First-principles data

DFT-r2SCAN predicts that monoclinic Cd2OZr4 (space group #12) has an ω_p,mid/ω_p,max (principal values) of 0.63, a flat-surface absorptance averaged over the solar spectrum of 45 %, a luminous transmittance in daylight (200 nm film) of 0.00 %, a plasmonic quality factor −ε_1/ε_2 at 555 nm of 0.05, a R(555 nm) of 52 % and a variation of reflectance R with polarisation at 555 nm of 5 points.
DFT-r2SCAN gives Ta5GeB2 (space group I4/mcm) an ω_p,mid/ω_p,max (principal values) of 1, a flat-surface absorptance averaged over the solar spectrum of 46 %, a luminous transmittance in daylight (10 nm film) of 23.8 %, a plasmonic quality factor −ε_1/ε_2 at 555 nm of 0.00, a R(555 nm) of 49 % and a variation of reflectance R with polarisation at 555 nm of 6 points.
DFT-r2SCAN predicts that rhombohedral Ir3Se6Te2 (space group #148) has an ω_p,mid/ω_p,max (principal values) of 1, a flat-surface absorptance averaged over the solar spectrum of 59 %, a luminous transmittance in daylight (200 nm film) of 0.00 %, a plasmonic quality factor −ε_1/ε_2 at 555 nm of 0.00, a R(555 nm) of 41 % and a variation of reflectance R with polarisation at 555 nm of 5 points.
DFT-r2SCAN predicts that tetragonal Cr2La3N6 (space group #139) has an ω_p,mid/ω_p,max (principal values) of 1, a flat-surface absorptance averaged over the solar spectrum of 60 %, a luminous transmittance in daylight (200 nm film) of 0.00 %, a plasmonic quality factor −ε_1/ε_2 at 555 nm of 0.00, a R(555 nm) of 30 % and a variation of reflectance R with polarisation at 555 nm of 1 points.